DFT results

HSE gives hawleyite (CdS) (ε_[110] = +2%, uniaxial) an electron effective mass of 0.17 m_e. In experiments on unstrained CdS (wurtzite, P63mc), the electron mass is 0.21 m_e (300 K).

MACE-MPA-0 (machine-learned potential) predicts that TiZrPb2O6 (Pmm2) (-1.5% equibiaxial strain in (001)) (remark: doubtful: it relaxed to a cell whose proportions differ from the given one's by over 8%) has a volume of 14.9 Å³/atom.

PBEsol+DMFT gives CuNiLa2Ge2 (P-6m2) a largest lasting moment of a d shell in the paramagnet of 0.072 μB, a largest instantaneous moment of a d shell of 1.021 μB and a mass enhancement of the quasiparticles of 1.115.

GGA-PBEsol predicts that MnOs6Ga6 (Immm) (remark: doubtful: it relaxed to a cell whose proportions differ from the given one's by over 8%) has a volume of 15.5 Å³/atom.